[PBEsol ΔSCF on r²SCAN+rVV10 geometries] hydroxylated α-Al₂O₃(0001) surface with 15.3 bridging OH groups per nm², Mg atom (bonded to 2 C, and to 3 O of the surface) of intact adsorbed Mg(EtCp)2, coverage 0.73 per nm² (remark: its lab check passed, but had no case like this; partly dissociated, with a bond stretched by over 18%; its calibration, in a metal, may not carry over): binding energy Eb of the magnesium 2p3/2 level with respect to the vacuum level of the surface without adsorbates (calibrated to one measured line) = 53.62 eV